GeBi₂Te₄, two-dimensional (2D) nanosheet, +1% biaxial strain in its plane by HSE06 (remark: doubtful) => valence band maximum below the vacuum level 5.58 eV
ZrS2, sheet, +2% biaxial strain in its plane by r2SCAN => valence band maximum below the vacuum level 6.93 eV
SnPtSe₄, two-dimensional (2D) nanosheet by PBEsol => valence band maximum below the vacuum level 5.44 eV
ordered SnSe₀.₅Te₀.₅, two-dimensional (2D) nanosheet, +2% biaxial strain in its plane by PBEsol (remark: doubtful: the k-points may have missed a band edge, or a crossing of bands) => valence band maximum below the vacuum level 4.31 eV
W2MoS3Se3, sheet, +1.2% uniaxial strain in its plane, at right angles to a shortest lattice vector by PBE (remark: doubtful) => valence band maximum below the vacuum level 5.31 eV
WMoS4, sheet by RPBE => valence band maximum below the vacuum level 5.61 eV
MoS2, sheet, -1% uniaxial strain along a shortest lattice vector by PBE => valence band maximum below the vacuum level 5.94 eV
ordered W₀.₅Mo₀.₅O₃, two-dimensional (2D) nanosheet, +0.5% uniaxial strain along a shortest lattice vector by revTPSS (remark: doubtful) => valence band maximum below the vacuum level 8.12 eV
GeSe, two-dimensional (2D) nanosheet, +1.5% biaxial strain in its plane by r²SCAN+rVV10 => valence band maximum below the vacuum level 4.59 eV
Bi₅SbSeTe₈, two-dimensional (2D) nanosheet, -0.75% uniaxial strain along a shortest lattice vector by PBEsol => valence band maximum below the vacuum level 5.26 eV
Ge2SSe, sheet, +0.5% biaxial strain in its plane by HSE06 => valence band maximum below the vacuum level 4.63 eV
Pb₂Sn₂I₇Br, two-dimensional (2D) nanosheet, +1% biaxial strain in its plane by LDA (remark: doubtful) => valence band maximum below the vacuum level 6.43 eV
Sb2Te3, sheet by LAK => valence band maximum below the vacuum level 4.75 eV
PbS, two-dimensional (2D) nanosheet by optB88-vdW => valence band maximum below the vacuum level 4.65 eV
Hf₃S₅Te, two-dimensional (2D) nanosheet by PBE (remark: doubtful) => valence band maximum below the vacuum level 5.10 eV
PtTe₂, two-dimensional (2D) nanosheet, +4% biaxial strain in its plane by PBEsol => valence band maximum below the vacuum level 4.83 eV
As2Se3, sheet, -2.4% uniaxial strain along a shortest lattice vector by WC => valence band maximum below the vacuum level 4.98 eV
ordered Ge₀.₅Sn₀.₅Se₂, two-dimensional (2D) nanosheet, +3.2% biaxial strain in its plane by r2SCAN => valence band maximum below the vacuum level 6.41 eV
GeSb2Se2Te2, sheet by rVV10 (remark: doubtful) => valence band maximum below the vacuum level 5.94 eV
YInTe2Cl2, sheet, +1.2% biaxial strain in its plane by revPBE (remark: doubtful) => valence band maximum below the vacuum level 5.80 eV
SnSSe, sheet by PBE (remark: doubtful) => valence band maximum below the vacuum level 6.12 eV
SnS2, sheet, -0.8% uniaxial strain along a shortest lattice vector by WC => valence band maximum below the vacuum level 6.71 eV
WSSe, sheet, +3% biaxial strain in its plane by PBE0@PBE (remark: doubtful) => valence band maximum below the vacuum level 5.58 eV
GeS, two-dimensional (2D) nanosheet, -3% biaxial strain in its plane by PBE => valence band maximum below the vacuum level 4.67 eV
SnPtSe2S2, sheet, +1.5% biaxial strain in its plane by PBE => valence band maximum below the vacuum level 5.55 eV
SnI₂, two-dimensional (2D) nanosheet by PBEsol => valence band maximum below the vacuum level 5.81 eV
As2Te3, sheet, +0.8% biaxial strain in its plane by PBEsol => valence band maximum below the vacuum level 4.80 eV
ZrSnS₄, two-dimensional (2D) nanosheet by HSE06 => valence band maximum below the vacuum level 7.13 eV
LiBiCl₄, two-dimensional (2D) nanosheet by LAK => valence band maximum below the vacuum level 7.94 eV
PdSeO₃, two-dimensional (2D) nanosheet by HSE06@PBE => valence band maximum below the vacuum level 6.45 eV
InS, two-dimensional (2D) nanosheet, on the lattice of InSe by PBEsol => valence band maximum below the vacuum level 6.15 eV
ZnSc2Se4, sheet by PBEsol => valence band maximum below the vacuum level 5.39 eV